Calculated properties

CoCu<sub>2</sub>GaSc<sub>4</sub> (R-3m) (+2.4% (10-10) biaxial strain) was studied in HSE06, where its volume equals 18 Å³ per atom.
Within r2SCAN, Br<sub>5</sub>ClCs<sub>2</sub>Hf (I4mm) is found to have a bulk modulus of 11 GPa.